Calculations on La_Hf in a stack of (010)-oriented m-HfO₂ between (001)-oriented TiN electrodes with an O excess of 7.5 nm⁻² (5.7 angstrom from the electrode's outer atomic plane at interface no. 1, inside monoclinic HfO₂, bonding partners 7 O, 9.4×10¹³ per square centimetre) with HSE06 (remark: one site in one model; far spins add noise; a hybrid's energy for a metal is a doubtful reference; not checked against measurements) yield an E^f(EF = EF,electrode) with μ_La from dhcp La and μ_Hf from hcp Hf of 1.91 eV.